First-principles data

According to r2SCAN, 3C-Ag has a mean density of states in a window of roughly ±0.2 eV centred on E_F of 0.258 states/eV per atom, an average electron speed at the Fermi level of 14.71 10⁵ m/s, a Voigt–Reuss–Hill shear modulus of 29.95 GPa, a Hill-averaged Young's modulus of 82.03 GPa, an elastic constant C11 of 126.1 GPa and an elastic constant C12 of 94.26 GPa. In the lab, it shows a shear modulus of 28 GPa (fcc), a Young's modulus of 82.7 GPa (fcc), a C11 of 124 GPa (single crystal, 300 K) and a C12 of 89.4 GPa (single crystal).

According to PBE0, BClBrI (No. 11) (biaxially strained by -1% in the (010) plane) has a calculated energy gap of 5.23 eV.

According to PBEsol, MgCd3S4 (R-3m) has a Voigt–Reuss–Hill shear modulus of 40.68 GPa, a Hill-averaged Young's modulus of 104.9 GPa, an elastic constant C11 of 136.9 GPa, an elastic constant C12 of 54.23 GPa and an elastic constant C13 of 57.98 GPa.

According to r2SCAN, CoAl6Ge2 (No. 174) (uniaxially strained by -4.5% along [11-20]) has an average volume per atom of 16.2 Å³/atom.

According to r2SCAN, MgPb4SSe4 (I4/m) (-0.5% biaxial strain in the (001) plane) has an electron effective mass m* of 0.22 m_0.

At the HSE06 level, KRuO3 (No. 14) (biaxially strained by +1% in the (001) plane) shows a longest O–X distance (X = first-shell neighbor) of 2.039 Å.

At the r2SCAN level, La4Ni3PtO10 (No. 2) (biaxially strained by -2% in the (001) plane) shows a magnetization M of 0.22 μB/atom.

According to r2SCAN, CuO (No. 64) has a mean density of states in a window of roughly ±0.2 eV centred on E_F of 0.599 states/eV per atom.

According to r2SCAN, La4AsS7 (P-4m2) has a formation enthalpy of -2.02 eV atom⁻¹.

At the r2SCAN+D4 level, C10H12P2O4 (No. 2) shows a hole effective mass m_h* harmonically averaged over directions of 2.514 m_0.

At the SG4 level, Nb6NiPt (Pm-3) shows an average volume per atom of 16.4 Å³/atom.

At the PBEsol level, Fr3Na2AgSbP (No. 160) shows an electron effective mass m* of 0.13 m_0.

At the r2SCAN level, TaWMo3 (No. 8) shows a mean density of states in a window of roughly ±0.2 eV centred on E_F of 0.446 states/eV per atom.

At the r2SCAN level, ScNi2 (No. 227) (uniaxially strained by +2% along [001], zero transverse strain) shows a mean density of states in a window of roughly ±0.2 eV centred on E_F of 0.705 states/eV per atom, a total energy per atom referenced to zero strain of 3.603 meV atom⁻¹ and a σ_uniaxial (tensile > 0) of 4.177 GPa.

According to HSE06, NiSb2O6 (No. 65) has a magnetization M of 0.22 μB/atom.

According to MACE-MPA-0 (machine-learned potential), Li2CdSiS2Se2 (No. 42) has a Voigt–Reuss–Hill shear modulus of 17.09 GPa, a Hill-averaged Young's modulus of 44.16 GPa, an isotropic Poisson ratio (VRH) of 0.292, a polycrystalline longitudinal sound velocity of 4.117 km s⁻¹, a S-wave velocity of the polycrystalline material of 2.232 km s⁻¹ and a Debye temperature (elastic) of 261.6 K.